Formula & Space group & System & Method & Remark & Result \\
\hline
dissociation of adsorbed HCHO into adsorbed HCO and H on CO-precovered Rh(111) (9.9 CO per nm²) & - & slab cell with a surface area of 1.01 nm² & RPBE//rev-vdW-DF2 & not checked against measurements & reaction energy at infinite separation of the adsorbed species -0.08 eV \\
HZO & Pc & Si at the Hf position (Si$_\text{Hf}$), total magnetization (μB): 1 for q = +1, 0 for q = 0 & HSE06 & it has rearranged away from the named sites; from an extrapolated curve; such values missed their lab check & lattice relaxation energy in charge state +1, starting from the relaxed structure of charge state 0 1.33 eV; Huang–Rhys factor in charge state +1, starting from the geometry of charge state 0 39 \\
hydroxylated bixbyite Y2O3(111), with 3.1 bridging OH per nm² & - & Cl atom (in Cl3Hf; bonded to Hf; accepting an H bond from O) of reacted HfCl4 (split into Cl3Hf (on O and Y) and Cl (on Y)), coverage 0.52 per nm² & PBEsol ΔSCF on r2SCAN+rVV10 geometries & not checked against measurements; other products may be lower & ΔBE(Cl 2p3/2) vs. Cl bonded to Hf in HfCl$_{4}$(g) -3.89 eV \\
freestanding ZrO$_{2}$ membrane with ($\bar{1}$11) faces and 6 cation layers, derived from the monoclinic P21/c polymorph & - & Be-doped in the top cation layer, 1 Be on Zr sites and 1 oxygen vacancy per 44 Å², unpassivated & r2SCAN+rVV10 & not checked against measurements & mean bond-vector displacement upon doping in cation plane 1 from the face nearest the dopants 0.64 Å; mean bond-vector displacement upon doping in cation plane 2 from the face nearest the dopants 0.08 Å; mean bond-vector displacement upon doping in cation plane 3 from the face nearest the dopants 0.03 Å; mean bond-vector displacement upon doping in cation plane 4 from the face nearest the dopants 0.01 Å; mean bond-vector displacement upon doping in cation plane 5 from the face nearest the dopants 0.01 Å; mean bond-vector displacement upon doping in cation plane 6 from the face nearest the dopants 0.01 Å \\
F/AlN(0001) at θ = 0.75 F per surface Al & - & O atom (bonded to H and C, and to Al of the surface; donating an H bond to F) of intact adsorbed acetylacetone (enol), surface concentration Γ = 1.00 nm⁻² & HSE06 ΔSCF on r2SCAN+rVV10 geometries & its lab check passed, but had no case like this; the slab has an unscreened polarization field; the slab's own field lowers the top's lines by roughly 0.55 eV against the substrate's; a bond of the surface opens & O 1s BE (vs. E$_{vac}$ of the adsorbate-free surface, one-point calibration to experiment) 540.54 eV \\
bare Cu(100) slab & - & C atom (in C6H5CoO; bonded to O and Co, and to 2 Cu of the surface) of the adsorbed product of the step CoCp(CO)2 → Co(C5H5)(CO)* + CO*, surface concentration Γ = 0.99 nm⁻² & PBEsol ΔSCF on r2SCAN+rVV10 geometries & not checked against measurements; the product may have lower forms & C 1s binding energy plus the adsorbate-free surface's work function, minus the 1s binding energy of C bonded to O and Co in gas-phase CoCp(CO)2 -2.43 eV \\
SiH3Cl adsorbed on Si-terminated C54-TiSi2(111) precovered with 8.8 Br per nm² & - & 1.36 nm² cell & RPBE//rev-vdW-DF2 & the same calculation in rev-vdW-DF2 missed its lab check on clean surfaces; the surface itself rearranges; the layer rearranges into a lower form than its reference; a pose with a barely broken bond is lower; an adsorbed state may be short-lived; the search may have missed a lower arrangement of the layer; may include a further rebuilding of the surface; the layer is metastable & E$_{ads}$ − E$_{ads}$(clean surface), positive if weaker 0.02 eV \\
InAlP2 (P-4m2) with Be on 12.5% of the Al sites (1.4×10²¹ cm⁻³) & - & ordered alloy, periodic array of neutral dopants, at the undoped r2SCAN lattice, no spin-orbit coupling & r²SCAN & not checked against measurements & ε$_{v}$ − ε$_{F}$ for the undoped host with a jellium background at matched hole concentration 0.294 eV \\
fluorinated anatase TiO2(101), with 5.2 terminal F and 5.2 bridging F per nm² & - & Cl atom (in Cl2MoO2; bonded to Mo; one of 2 alike) of reacted MoO2Cl2 (turned into Cl2FMoO2 (with F from the slab, on F and Ti)), coverage 0.86 per nm² & HSE06 ΔSCF on r2SCAN+rVV10 geometries & its lab check passed, but had no case like this; other products may be lower & Cl 2p3/2 BE (vs. E$_{vac}$ of the adsorbate-free surface, one-point calibration to experiment) 205.60 eV \\
clean niobium (110) surface & - & reaction N2H4 → NHNH2* + H* (dissociative adsorption), in-plane supercell area 1.23 nm² & RPBE//r2SCAN+rVV10 & r2SCAN+rVV10 missed its lab check on barriers & surface reaction barrier from the adsorbed reactant, E$_{act}$ 0.55 eV; transition-state energy relative to the separated reactants -0.28 eV; reverse reaction barrier 1.55 eV \\
In-Zn-O in the amorphous phase (In:Zn at. ratio 1:5) & - & O atom (bonded to 1 In and 3 Zn; 2.79 Å from the defect) at interstitial H (charge +1; as a hydroxyl; nearest metals Zn at 2.3 Å, Zn at 2.4 Å, Zn at 2.5 Å, Zn at 2.5 Å and Zn at 2.8 Å) & LAK on r2SCAN geometries & such values missed their lab check; a learned potential made the glass & ¹⁷O NMR quadrupolar coupling parameter C_Q -1.70 MHz \\
substitutional Nb on one Si site 1.5 Å below the Si-terminated IrSi(011) surface & - & indexed with b < a < c & RPBE on rescaled rev-vdW-DF2 geometries & the same calculation in rev-vdW-DF2 missed its lab check on pure metals; a whole plane shifted sideways, so it may depend on the slab's size; reference state: a whole plane shifted sideways, so it may depend on the slab's size & segregation energy relative to the equivalent site 4.5 Å below the surface (negative if this site is favored) 0.08 eV \\
gas-phase formation of Y(SiHCl$_{2}$)Cl$_{2}$ and HCl from YCl$_{3}$ and SiH$_{2}$Cl$_{2}$ by silylation & - & - & collision-limit rate theory on PBE0-D3(BJ)//ωB97X-D3(BJ) & not checked against measurements; no saddle was found, and the real rate may be far lower; a species has a lower isomer; an atom bridges the metal and another atom in the product & log10 rate constant (upper bound, cm3 molecule-1 s-1, 100 °C, high-P limit) -30.4; log10 rate constant (upper bound, cm3 molecule-1 s-1, 200 °C, high-P limit) -26.0; log10 rate constant (upper bound, cm3 molecule-1 s-1, 300 °C, high-P limit) -23.1; log10 rate constant (upper bound, cm3 molecule-1 s-1, 400 °C, high-P limit) -21.1 \\
4H-silicon carbide & - & S at the C position neighboring vanadium at the Si position, 4H polytype, charge +1, spin 1, on the quasi-cubic site of C and the quasi-cubic site of Si, about C3v symmetry, nucleus: V with 4 C at 1.98 to 2.48 Å and 1 S at 2.31 Å, part of the defect and with the most spin & r2SCAN on HSE06 geometries & not checked against measurements & quadrupole coupling constant e²qQ/h for ⁵¹V -2.47 MHz \\
zinc interstitial in amorphous Nb$_{2}$O$_{5}$ & - & midgap Fermi level & r²SCAN & not checked against measurements; a learned potential made the glass & equilibrium charge state 2 e \\
hexagonal tantalum mononitride & P$\bar{6}$2m & Rh diffusing interstitially & r²SCAN & - & Bader atomic charge of rhodium in the transition-state configuration -0.46 e; local magnetic moment on Rh in the transition state 0.03 μ_B; transition-state relaxation volume 19.7 Å³; d$_{min}$(Rh-N) at the TS 1.94 Å; d$_{min}$(Rh-Ta) at the TS 2.16 Å \\
hydroxylated bixbyite In$_{2}$O$_{3}$(111) surface with a bridging OH density of 3.4 nm⁻² & - & reaction O-H* + SnI4 → O-SnI3* + HI (first ligand exchange), in-plane supercell area 1.78 nm² & r2SCAN+rVV10 & this method missed its lab check on barriers; a lower path may exist; the saddle may be that of another motion & surface reaction barrier from the adsorbed reactant, E$_{act}$ 1.58 eV; transition-state energy relative to the separated reactants -0.16 eV; reverse barrier relative to an intermediate state 0.43 eV; max(E$_{j}$ − E$_{i}$) over all states i and later states j of the reaction path, including the desorbed state 1.84 eV \\
amorphous HfO$_{2}$ with 6.7 OH/nm² & - & band of the symmetric Hf-O stretch of OH bonded to two Hf (mixed with the Hf-O stretch of OH bonded to Hf; one mode per cell) at the reacting site before the step O-H* + MoO2Cl2 → O-MoO2Cl* + HCl, 1.2 nm² per periodic cell & GGA-PBEsol & one small patch, and a learned potential made the glass & avg. bond length (stretching bonds) 2.109 Å \\
a-In–Ga–Zn–O with cation ratio In:Ga:Zn = 3:1:2 & - & O atom (neighbours Zn at 1.98 Å (which has 4 O), Zn at 2.08 Å (4 O), In at 2.14 Å (6 O), In at 2.16 Å (6 O)), pristine, quenched model 6, 1 eV broadening, energies calibrated against the measured ZnO peak & LAK with a full core hole on r2SCAN geometries & not checked against measurements; a learned potential made the glass & X-ray absorption cross-section σ at O K-edge peak 1 of 3 0.87 Mb; O K-edge XAS intensity at the top of peak 2 of 3 (as a cross section) 0.94 Mb; absolute height of the 3rd of 3 oxygen K-edge absorption peaks 0.78 Mb \\
monoclinic gallia & - & Be at the Ga position (Be$_\text{Ga}$), charge 0, spin 1/2, on the Ga site with 4 O at a mean 1.84 Å, about Cs symmetry, nucleus: O with 1 Be at 1.60 Å and 2 Ga at 1.83 to 1.94 Å, 2.69 Å from the atom with the most spin, mean of 2 alike & HSE06 & - & site-projected net spin of p character (PAW sphere) 0.019 electrons \\
fluorinated α-Al$_{2}$O$_{3}$(0001) with 10.2 F/nm² & - & ligand transfer F* + HI → I* + HF, which hands I to a top Al atom (originally bonded to 2 O and 2 F), 1.37 nm² slab cell & ωB97M-V//r2SCAN+rVV10 & r2SCAN+rVV10 missed its lab check on barriers; a lower path may exist; the starting site has a lower form & forward activation barrier starting from the adsorbed reactant 0.58 eV; transition-state energy relative to the separated reactants 0.24 eV; backward barrier from the adsorbed product state 0.18 eV \\
amorphous InGaZnO4 with 6.9 OH per nm² & - & surface Zn atom (bonded to 4 O; 2.5 Å below the adsorbate-free surface's top heavy atom; one of 2 alike) beside the adsorbed product of the step O-InCl2* + H2O → O-InCl(OH)* + HCl (earlier: InCl3 monomer binds at O-H and loses Cl as HCl), coverage 0.86 per nm² & r2SCAN on r2SCAN+rVV10 geometries & one small patch, and a learned potential made the glass; the surface is metastable, as it has a lower form; the product may have lower forms & Zn Bader charge (ground state) 1.30 e; final-state Bader charge of Zn, including the core-hole charge 1.91 e; range of initial-state Zn 2p3/2 core-level shifts among like atoms (max − min) 0.10 eV \\
Ga-Zn-O in the amorphous phase (Ga:Zn at. ratio 5:1) & - & O atom (bonded to 2 Ga and 1 Zn; 2.94 Å from the defect) at an O vacancy holding two H (charge +2; as one H on metal and a hydroxyl; the missing O was bonded to 3 Ga; nearest metals Ga at 1.9 Å, Ga at 2.0 Å, Ga at 2.1 Å, Zn at 3.0 Å and Ga at 3.1 Å) & HSE06 on r2SCAN geometries & such values missed their lab check; a learned potential made the glass & ¹⁷O NMR quadrupolar coupling parameter C_Q 6.11 MHz \\
GaF$_{3}$ (01$\bar{1}$2) facet at its site of sixfold coordination & - & reaction Ga* + 3 F* + HCOOH(g) → Ga vacancy + GaF2(HCOO)(g) + HF(g) at a top Ga atom (originally bonded to 6 F), 2.01 nm² slab cell & RPBE//r2SCAN+rVV10 & r2SCAN+rVV10 missed its lab check on which materials etch & ΔE$_{rxn}$ per atom removed (overall reaction) 1.80 eV \\